First-principles data

monoclinic ZrCuLiTe3 (C2/m) was studied in HSE, where its calculated band gap equals 0.73 eV.

Nb3WSe8 (P63/mmc) was studied in r²SCAN+rVV10, where its total magnetic moment per atom equals 0.00 Bohr magnetons per atom.